First-principles data

transition-state theory on HSE06-D3(BJ)//r²SCAN+rVV10 predicts that (dimethylamino)trimethylsilane adsorbed on amorphous HfO2 with 6.7 OH per nm² (1.19 nm² cell) (remark: not checked against measurements; one patch of a glass that a learned potential made) has an Arrhenius activation energy for molecular desorption (250 °C) of 1.14 eV, a log10(k$_{des}$/s⁻¹) for molecular desorption at 150 °C of 5.8, a log10(k$_{des}$/s⁻¹) for molecular desorption at 250 °C of 8.4, a log10(k$_{des}$/s⁻¹) for molecular desorption at 350 °C of 10.1 and a log10(k$_{des}$/s⁻¹) for molecular desorption at 450 °C of 11.4.

transition-state theory on ωB97M-V//r²SCAN+rVV10 predicts that MoO2Cl2 adsorbed on a full inhibitor layer of (dimethylamino)trimethylsilane (bound by SiMe3(NMe2) + H* → SiC3H9* + C2H7N; 2.5 per nm²), less one molecule per cell, on (101) surface of α-cristobalite SiO$_2$ with 4.9 single Si-OH groups per nm² (in-plane cell area 1.63 nm²) (remark: not checked against measurements; with estimated vibrations) has an Arrhenius activation energy for molecular desorption (400 °C) of 0.73 eV, a log10(k$_{des}$/s⁻¹) for molecular desorption at 250 °C of 11.1 and a log10(k$_{des}$/s⁻¹) for molecular desorption at 400 °C of 12.7.